{"formula": "Cu2S4SnZn", "sg": "I-42m", "xc": "HSE06 hybrid DFT", "theoretical VBM–CBM gap [eV]": 1.01}
{"formula": "Ge2SSe", "case": "sheet", "xc": "CHGNet 0.3.0 (machine-learned potential)", "remark": "doubtful: it relaxed to a cell whose proportions differ from the given one's by over 8%; without LO-TO splitting", "ω_max(Γ) [cm^-1]": 235}
{"formula": "CsLiO", "sg": "Cmcm", "xc": "MACE-MPA-0 (machine-learned potential)", "remark": "doubtful: it relaxed to a cell whose proportions differ from the given one's by over 8%", "volume per atom [Å^3/atom]": 26.9}
{"formula": "Ge3Si3N8", "sg": "C2", "xc": "HSE06@PBE", "theoretical lowest direct band-gap energy E_dir [eV]": 4.617}
{"formula": "ordered Sn0.5Si0.5O2", "sg": "P2", "case": "+1.6% biaxial strain in the (100) plane", "xc": "DFT (PBEsol)", "distance from silicon to the furthest atom in its first coordination sphere [Å]": 1.662, "perpendicular strain ε_⊥ along the (100) normal [%]": -1.118}
{"formula": "CrP2V", "sg": "P-3m1", "case": "on the lattice of CrVAs2", "xc": "DFT (PBEsol)", "density of states within about 0.2 eV of the Fermi energy [states/eV per atom]": 0.730, "average band velocity magnitude at E_F [10⁵ m/s]": 2.521, "spin polarisation of the electronic states near the Fermi level [%]": 6.07, "largest single-site spin moment (m_max) [μ_B]": 2.355}
{"formula": "Sn2NBr", "case": "sheet, +1.6% uniaxial strain in its plane, at right angles to a shortest lattice vector", "xc": "DFT (PBE)", "remark": "doubtful", "harmonic average of the effective mass of holes over crystal directions [mₑ]": 0.321}
{"formula": "Co2Nb3NiRu6", "sg": "Pmm2", "xc": "DFT (PBE)", "distance from ruthenium to the furthest atom in its first coordination sphere [Å]": 2.764}